## amorphous InGaZnO4, Zn atom (bonded to 5 O; 2.46 Å from the defect) at interstitial H (charge -1; as a hydroxyl; nearest metals Zn at 2.5 Å, Ga at 2.7 Å, Zn at 2.7 Å, In at 2.8 Å and Zn at 2.8 Å)
DFT (r2SCAN) results
remark: not checked against measurements; a learned potential made the glass; metals trap two of the electrons, and in HSE06 such forms are almost never as stable as charge +1; includes a lasting rearrangement of the glass; without the cell's charged background, about 0.2 eV higher per unit of positive charge; with the core hole its sign may differ
Zn 1s XPS binding energy shift (initial-state approximation) referenced to the mean of all Zn sites in the defect-free film: -0.17 eV
initial-state zinc 1s core-electron binding energy minus that of the same atom without the defect: 0.03 eV